First-principles data

## ordered Cu₂ZnSi₀.₅Ge₀.₅S₄ (space group Pm)
BEEF-vdW results
mean electron mass: 0.23 electron masses

## AlBN₂ (space group P3m1)
PBEsol results
remark: without LO-TO splitting
top optical phonon: 1020 cm⁻¹

## Y₂CoGa₃ (space group Cm)
PET-OMat-S (machine-learned potential) results
volume: 19.3 Å³ per atom

## ScPt2Zn3 (space group Cmmm)
r2SCAN results
lattice constant a: 5.111 Å
lattice constant b: 8.830 Å
lattice constant c: 4.284 Å
density: 10.84 g/cm³
mean distance to the nearest neighbour: 2.632 Å
mean distance from Sc to its 6 nearest neighbours: 2.947 Å

## ScAgS₂ (space group P3m1)
HISS+SOC results
lowest optical phonon at the zone centre (negative if imaginary): 43.76 cm⁻¹

## ordered InP₀.₅Sb₀.₅ (space group R3m)
HISS results
calculated smallest direct gap: 0.256 eV

## Hf₂B₃C (space group Imm2), on the lattice of Y2B3C
PBEsol results
lowest optical phonon at the zone centre (negative if imaginary): 67.36 cm⁻¹

## BeMgZn2Te4 (space group P-42m)
HSE06 results
longitudinal speed of sound in a polycrystal: 4.018 km/s
transverse speed of sound in a polycrystal: 2.167 km/s
elastic Debye temperature: 236.3 K

## V3Mn (space group P4/mmm)
PBEsol results
remark: without LO-TO splitting
top optical phonon: 337 cm⁻¹

## Sc2SiS (space group R-3m)
PET-OMAD-S (machine-learned potential) results
elastic constant C44: 79.21 GPa
Poisson's ratio (Hill average): 0.268
longitudinal speed of sound in a polycrystal: 6.481 km/s
transverse speed of sound in a polycrystal: 3.648 km/s
elastic Debye temperature: 457.8 K

## PbSe (space group R3m)
MN12-SX results
calculated smallest direct gap: 2.344 eV
experiment: PbSe (rocksalt, Fm-3m): smallest direct gap 0.29 eV (300 K, direct)

## Sn₆SiO₈ (space group F-43m)
LDA results
calculated band gap: 1.31 eV

## SrCaAuCu (space group Amm2)
r2SCAN+SOC results
volume: 26.5 Å³ per atom

## WGe5C6 (space group C222), at 12 GPa
AM05 results
density of states within about 0.4 eV of the Fermi level: 0.327 states/eV per atom

## RbScCdBr6 (space group P312)
MACE-MPA-0 (machine-learned potential) results
elastic constant C44: 2.97 GPa
Poisson's ratio (Hill average): 0.312
longitudinal speed of sound in a polycrystal: 2.143 km/s
transverse speed of sound in a polycrystal: 1.121 km/s
elastic Debye temperature: 110.0 K

## SrNi₂Ge (space group P6₃/mmc)
PBEsol results
volume: 18.6 Å³ per atom